Calculated properties

At the DD-PBE0 on HSE06 geometries level, the strontium–hydrogen complex (Sr_Hf–Hᵢ) in m-HfO₂ (charge 0, spin 1/2, about C1 symmetry, nucleus: H with 1 O at 0.97 Å, 1 Hf at 2.36 Å and 1 Sr at 2.75 Å, part of the defect, 3.88 Å from the atom with the most spin) (remark: this charge is never the stable one) shows a ¹H isotropic hyperfine coupling constant of 0.00 MHz, a ¹H anisotropic hyperfine constant b (A∥ = a + 2b) of 0.98 MHz and a ∫(ρ↑ − ρ↓) dV over the atom's Voronoi cell of 0.000 electrons. At the r²SCAN on HSE06 geometries level, the aluminum–hydrogen complex (Al_Zr–Hᵢ) in monoclinic ZrO₂ (No. 14) (charge +1, spin 1/2, about C1 symmetry, nucleus: H with 1 O at 0.97 Å, part of the defect, 3.08 Å from the atom with the most spin) (remark: a lower, rearranged state exists) shows a ¹H isotropic hyperfine coupling constant of -0.96 MHz, a ¹H anisotropic hyperfine constant b (A∥ = a + 2b) of 2.00 MHz and a ∫(ρ↑ − ρ↓) dV over the atom's Voronoi cell of 0.001 electrons. According to HSE06, the vacancy–hydrogen complex (Vac_Y–Hᵢ) in cubic Y₂O₃ (No. 206) (charge -1, spin 1/2, on the Y site with 6 O at a mean 2.28 Å, about C1 symmetry, nucleus: H with 1 O at 0.97 Å, part of the defect, 3.84 Å from the atom with the most spin) (remark: this charge is never the stable one) has a ¹H isotropic hyperfine coupling constant of 0.01 MHz, a ¹H anisotropic hyperfine constant b (A∥ = a + 2b) of 1.34 MHz and a ∫(ρ↑ − ρ↓) dV over the atom's Voronoi cell of -0.001 electrons. At the DD-PBE0 on HSE06 geometries level, the yttrium–hydrogen complex (Y_Zr–Hᵢ) in ordered Hf₀.₅Zr₀.₅O₂ (No. 7) (polar orthorhombic phase, Hf and Zr in alternate (001) planes, charge +1, spin 1/2, about C1 symmetry, nucleus: H with 1 O at 0.97 Å, 1 Hf at 2.43 Å, 1 Zr at 2.43 Å and 1 Y at 2.74 Å, part of the defect, 2.96 Å from the atom with the most spin) (remark: a lower, rearranged state exists) shows a ¹H isotropic hyperfine coupling constant of -0.01 MHz, a ¹H anisotropic hyperfine constant b (A∥ = a + 2b) of 2.40 MHz and a ∫(ρ↑ − ρ↓) dV over the atom's Voronoi cell of -0.002 electrons. According to PBEsol on HSE06 geometries, Ga on Si's site next to interstitial H in 4H-SiC (P63mc) (4H polytype, charge -1, spin 1/2, on the quasi-cubic site of Si, about Cs symmetry, nucleus: H with 3 Si at 1.95 to 2.00 Å and 3 C at 2.07 to 2.11 Å, part of the defect and with the most spin) (remark: this charge is never the stable one) has a ¹H isotropic hyperfine coupling constant of 878 MHz, a ¹H anisotropic hyperfine constant b (A∥ = a + 2b) of 0.43 MHz and a ∫(ρ↑ − ρ↓) dV over the atom's Voronoi cell of 0.420 electrons. At the HSE06 level, B on N's site next to interstitial H in h-BN (P63/mmc) (at the measured lattice, charge 0, spin 1/2, about Cs symmetry, nucleus: H with 2 B at 1.24 to 1.38 Å, part of the defect, 1.24 Å from the atom with the most spin) shows a ¹H isotropic hyperfine coupling constant of 34.6 MHz, a ¹H anisotropic hyperfine constant b (A∥ = a + 2b) of -10.1 MHz, a ∫(ρ↑ − ρ↓) dV over the atom's Voronoi cell of 0.079 electrons, a s contribution to the site's PAW-sphere spin magnetisation of 0.009 electrons and a p-projected spin magnetization within the atom's PAW sphere of 0.003 electrons. At the HSE06 level, the aluminum–hydrogen complex (Al_Si–Hᵢ) in ZrSiO₄ (No. 141) (charge +1, spin 1/2, about C1 symmetry, nucleus: H with 1 O at 0.98 Å and 1 Zr at 2.53 Å, part of the defect, 2.53 Å from the atom with the most spin) shows a ¹H isotropic hyperfine coupling constant of 0.46 MHz, a ¹H anisotropic hyperfine constant b (A∥ = a + 2b) of 3.78 MHz and a ∫(ρ↑ − ρ↓) dV over the atom's Voronoi cell of 0.000 electrons. At the DD-PBE0 on HSE06 geometries level, Ge on Al's site next to interstitial H in wurtzite AlN (P63mc) (charge +1, spin 1/2, about Cs symmetry, nucleus: H with 3 Al at 1.93 to 1.99 Å and 3 N at 2.10 to 2.16 Å, part of the defect and with the most spin) (remark: this charge is never the stable one) shows a ¹H isotropic hyperfine coupling constant of 1169 MHz, a ¹H anisotropic hyperfine constant b (A∥ = a + 2b) of -0.81 MHz and a ∫(ρ↑ − ρ↓) dV over the atom's Voronoi cell of 0.544 electrons.